Computed values

rev-vdW-DF2//r2SCAN+rVV10 gives the removal of one surface atom as H2O(g) on TiO2-terminated tetragonal SrTiO3(001), initially clean, with 2.5 HCl nm⁻² adsorbed (simulation cell with a 1.21 nm² cross-section parallel to the surface) (remark: not checked against measurements; an upper bound) a ΔE_removal at the most favorable site found, with any ligands drawn from the surface of 1.39 eV.
RPBE//r2SCAN+rVV10 gives the removal of one surface atom as GeCl(g) on Ge(110):H (one H per top Ge atom) after 0.7 nm⁻² of the H is displaced by Cl (simulation cell with a 1.36 nm² cross-section parallel to the surface) (remark: not checked against measurements; an upper bound) a ΔE_removal at the most favorable site found, with any ligands drawn from the surface of 3.21 eV.
r2SCAN+rVV10 predicts that the removal of one surface atom as AsCl3(g) on initially bare In0.5Ga0.5As(110), after adsorbing 5.5 Cl per nm² (1.46 nm² cell) (remark: not checked against measurements; a rebuilt layer, which a real surface needn't reach; an upper bound; the alloy is an ordered stand-in) has a ΔE_removal at the most favorable site found, with any ligands drawn from the surface of 3.83 eV.
r2SCAN+rVV10 predicts that the removal of one surface atom as WO2Br2(g) on initially adsorbate-free monoclinic WO3(001) after uptake of 5.5 HBr per nm² (simulation cell with a 1.08 nm² cross-section parallel to the surface) (remark: not checked against measurements; an upper bound) has a ΔE_removal at the most favorable site found, with any ligands drawn from the surface of 4.52 eV.
RPBE//r2SCAN+rVV10 gives the removal of one surface atom as InCl3(g) on bare InP(110) following chlorine adsorption, 2.7 × 10¹⁴ cm⁻² Cl added (simulation cell with a 1.47 nm² cross-section parallel to the surface) (remark: not checked against measurements; a rebuilt layer, which a real surface needn't reach; an upper bound) a ΔE_removal at the most favorable site found, with any ligands drawn from the surface of 3.32 eV.
rev-vdW-DF2//r2SCAN+rVV10 gives the removal of one surface atom as Si(g) on (100) surface of Si0.5Ge0.5, reconstructed p(2×2) with buckled dimers and initially bare, after adsorbing 19.6 O per square nanometre (simulation cell with a 1.23 nm² cross-section parallel to the surface) (remark: not checked against measurements; a rebuilt layer, which a real surface needn't reach; an upper bound; one random arrangement of the alloy) a ΔE_removal at the most favorable site found, with any ligands drawn from the surface of 7.98 eV.
r2SCAN+rVV10 predicts that the removal of one surface atom as WF4(g) on bare W(100) following fluorine adsorption, 10.0 × 10¹⁴ cm⁻² F added (simulation cell with a 0.80 nm² cross-section parallel to the surface) (remark: not checked against measurements; an upper bound; r2SCAN+rVV10's magnetism here may be an artefact) has a ΔE_removal at the most favorable site found, with any ligands drawn from the surface of 8.06 eV.
r2SCAN+rVV10 predicts that the removal of one surface atom as SiO(g) on initially bare 4H-SiC(11-20), after adsorbing 22.4 O per nm² (1.07 nm² cell) (remark: not checked against measurements; a lower structure may exist; a rebuilt layer, which a real surface needn't reach; an upper bound) has a ΔE_removal at the most favorable site found, with any ligands drawn from the surface of 7.21 eV.
r2SCAN+rVV10 predicts that the removal of one surface atom as H2O(g) on amorphous HfO2 with an initial OH density of 6.7 × 10¹⁴ cm⁻², after adsorbing 1.7 × 10¹⁴ HCl cm⁻² (simulation cell with a 1.20 nm² cross-section parallel to the surface) (remark: not checked against measurements; a rebuilt layer, which a real surface needn't reach; an upper bound; one patch of a glass that a learned potential made) has a ΔE_removal at the most favorable site found, with any ligands drawn from the surface of 1.69 eV.
r2SCAN+rVV10 predicts that the removal of one surface atom as AsH3(g) on initially bare GaAs(110), after adsorbing 5.9 H per nm² (1.35 nm² cell) (remark: not checked against measurements; an upper bound) has a ΔE_removal at the most favorable site found, with any ligands drawn from the surface of 2.88 eV.
rev-vdW-DF2//r2SCAN+rVV10 predicts that the removal of one surface atom as H2O(g) on rutile SnO2(110), initially bare, after 6.2 H per nm² were adsorbed (simulation cell with a 1.29 nm² cross-section parallel to the surface) (remark: not checked against measurements; a rebuilt layer, which a real surface needn't reach; an upper bound; electrons probably enter the slab's conduction band, so it's sensitive to the cell and method; sensitive to the slab's thickness) has a ΔE_removal at the most favorable site found, with any ligands drawn from the surface of 1.05 eV.
rev-vdW-DF2//r2SCAN+rVV10 gives the removal of one surface atom as GaF3(g) on initially bare GaN(10-10), after replacing 3.0 N per nm² by 3 F each (0.99 nm² cell) (remark: not checked against measurements; an upper bound) a ΔE_removal at the most favorable site found, with any ligands drawn from the surface of 3.39 eV.
rev-vdW-DF2//r2SCAN+rVV10 gives the removal of one surface atom as ZrCl4(g) on initially bare ZrN(100), after adsorbing 7.2 Cl per nm² (0.84 nm² cell) (remark: not checked against measurements; an upper bound) a ΔE_removal at the most favorable site found, with any ligands drawn from the surface of 4.47 eV.
RPBE//r2SCAN+rVV10 predicts that the removal of one surface atom as IrF4(g) on 11.8 F per nm² adsorbed on Ir(111) bearing a (2×2) quarter-monolayer of O in fcc hollows (simulation cell with a 1.02 nm² cross-section parallel to the surface) (remark: not checked against measurements; a rebuilt layer, which a real surface needn't reach; an upper bound; r2SCAN+rVV10's magnetism here may be an artefact) has a ΔE_removal at the most favorable site found, with any ligands drawn from the surface of 0.46 eV.
RPBE//r2SCAN+rVV10 predicts that the removal of one surface atom as Co(g) on initially bare Si-Co-Si-trilayer-terminated CoSi2(111) after adsorption of 16.4 Br per nm² (simulation cell with a 1.10 nm² cross-section parallel to the surface) (remark: not checked against measurements; a rebuilt layer, which a real surface needn't reach; an upper bound; r2SCAN+rVV10's magnetism here may be an artefact) has a ΔE_removal at the most favorable site found, with any ligands drawn from the surface of 5.09 eV.
RPBE//r2SCAN+rVV10 gives the removal of one surface atom as TiF4(g) on anatase TiO2(001) fluorinated with 4.7 terminal F nm⁻², with 0.8 O nm⁻² each exchanged for 2 F (simulation cell with a 1.28 nm² cross-section parallel to the surface) (remark: not checked against measurements; a rebuilt layer, which a real surface needn't reach; an upper bound) a ΔE_removal at the most favorable site found, with any ligands drawn from the surface of 2.74 eV.
RPBE//r2SCAN+rVV10 gives the removal of one surface atom as NbF4(g) on bare Nb(110) following fluorine adsorption, 26.1 × 10¹⁴ cm⁻² F added (simulation cell with a 0.92 nm² cross-section parallel to the surface) (remark: not checked against measurements; a rebuilt layer, which a real surface needn't reach; an upper bound) a ΔE_removal at the most favorable site found, with any ligands drawn from the surface of 1.24 eV.
r2SCAN+rVV10 gives the removal of one surface atom as NF3(g) on bare HfN(100) following fluorine adsorption, 14.7 × 10¹⁴ cm⁻² F added (simulation cell with a 0.81 nm² cross-section parallel to the surface) (remark: not checked against measurements; a rebuilt layer, which a real surface needn't reach; an upper bound; r2SCAN+rVV10's magnetism here may be an artefact) a ΔE_removal at the most favorable site found, with any ligands drawn from the surface of 15.05 eV.
RPBE//r2SCAN+rVV10 predicts that the removal of one surface atom as TaO2(g) on bare Ta(110) following oxygen adsorption, 26.1 × 10¹⁴ cm⁻² O added (simulation cell with a 0.92 nm² cross-section parallel to the surface) (remark: not checked against measurements; a rebuilt layer, which a real surface needn't reach; an upper bound) has a ΔE_removal at the most favorable site found, with any ligands drawn from the surface of 4.91 eV.
rev-vdW-DF2//r2SCAN+rVV10 predicts that the removal of one surface atom as ZrCl4(g) on hydroxylated m-ZrO2(001) [7.5 bridging OH nm⁻², 7.5 OH nm⁻² → Cl] (simulation cell with a 1.07 nm² cross-section parallel to the surface) (remark: not checked against measurements; an upper bound) has a ΔE_removal at the most favorable site found, with any ligands drawn from the surface of 2.55 eV.
rev-vdW-DF2//r2SCAN+rVV10 gives the removal of one surface atom as H2O(g) on rearranged model of free-OH-bearing amorphous SiO2 with HF adsorbed at an areal density of 5.5 nm⁻² (simulation cell with a 1.45 nm² cross-section parallel to the surface) (remark: not checked against measurements; a rebuilt layer, which a real surface needn't reach; an upper bound; one patch of a glass that a learned potential made) a ΔE_removal at the most favorable site found, with any ligands drawn from the surface of 0.52 eV.
r2SCAN+rVV10 gives the removal of one surface atom as SiBr4(g) on initially bare β-Si3N4(10-10), after replacing 1.5 N per nm² by 3 Br each (1.32 nm² cell) (remark: not checked against measurements; a rebuilt layer, which a real surface needn't reach; an upper bound) a ΔE_removal at the most favorable site found, with any ligands drawn from the surface of 9.12 eV.
RPBE//r2SCAN+rVV10 predicts that the removal of one surface atom as SiBr4(g) on initially clean Si(111)-(2×2) adatom–rest-atom surface after adsorption of 10.4 Br atoms per nm² (simulation cell with a 1.53 nm² cross-section parallel to the surface) (remark: not checked against measurements; a rebuilt layer, which a real surface needn't reach; an upper bound) has a ΔE_removal at the most favorable site found, with any ligands drawn from the surface of -1.72 eV.
r2SCAN+rVV10 gives the removal of one surface atom as H2O(g) on rearranged form of amorphous InGaZnO4 with OH, after adsorbing 5.2 HCl per nm² (1.16 nm² cell) (remark: not checked against measurements; a rebuilt layer, which a real surface needn't reach; an upper bound; one patch of a glass that a learned potential made) a ΔE_removal at the most favorable site found, with any ligands drawn from the surface of 0.98 eV.
RPBE//r2SCAN+rVV10 gives the removal of one surface atom as RuI4(g) on bare Ru(0001) following iodine adsorption, 11.9 × 10¹⁴ cm⁻² I added (simulation cell with a 0.76 nm² cross-section parallel to the surface) (remark: not checked against measurements; a rebuilt layer, which a real surface needn't reach; an upper bound) a ΔE_removal at the most favorable site found, with any ligands drawn from the surface of -1.54 eV.
RPBE//r2SCAN+rVV10 predicts that the removal of one surface atom as MoBr4(g) on bare Mo(211) following bromine adsorption, 16.5 × 10¹⁴ cm⁻² Br added (simulation cell with a 0.97 nm² cross-section parallel to the surface) (remark: not checked against measurements; a rebuilt layer, which a real surface needn't reach; an upper bound; r2SCAN+rVV10's magnetism here may be an artefact) has a ΔE_removal at the most favorable site found, with any ligands drawn from the surface of 0.27 eV.